Calculated properties

formula  space group  functional  result
Y6InGe2Se3  C2/m  r2SCAN+rVV10  Im ε_inter at ħω = 0.5 eV 34; Im ε_inter at ħω = 0.75 eV 23; Im ε_inter at ħω = 1 eV 19; Im ε_inter at ħω = 1.25 eV 17; Im ε_inter at ħω = 1.5 eV 12; Im ε_inter at ħω = 2 eV 10
La6RuRh2Ir  #146  r²SCAN  Im ε_inter at ħω = 0.5 eV 39; Im ε_inter at ħω = 0.75 eV 31; Im ε_inter at ħω = 1 eV 27; Im ε_inter at ħω = 1.25 eV 25; Im ε_inter at ħω = 1.5 eV 24; Im ε_inter at ħω = 2 eV 19
TaWPd6  #25  r²SCAN  Im ε_inter at ħω = 3 eV 26; Im ε_inter at ħω = 5 eV 8.8
Sc4Rh3Ir  #139  r²SCAN  Im ε_inter at ħω = 0.5 eV 113; Im ε_inter at ħω = 0.75 eV 70; Im ε_inter at ħω = 1 eV 43; Im ε_inter at ħω = 1.25 eV 27; Im ε_inter at ħω = 1.5 eV 19; Im ε_inter at ħω = 2 eV 9.8
Sc3NbPt12  P4/mmm  r²SCAN  Im ε_inter at ħω = 3 eV 29; Im ε_inter at ħω = 5 eV 8.3
Fr2Rh3O4  #69  r²SCAN  Im ε_inter at ħω = 0.5 eV 24; Im ε_inter at ħω = 0.75 eV 4.8; Im ε_inter at ħω = 1 eV 1.6; Im ε_inter at ħω = 1.25 eV 0.52; Im ε_inter at ħω = 1.5 eV 4.1; Im ε_inter at ħω = 2 eV 1.9
La2Pd2Si3  Cmcm  r²SCAN  Im ε_inter at ħω = 3 eV 13; Im ε_inter at ħω = 5 eV 8.9
Sr2CoZnN  #123  r²SCAN  Im ε_inter at ħω = 3 eV 6.3; Im ε_inter at ħω = 5 eV 3.4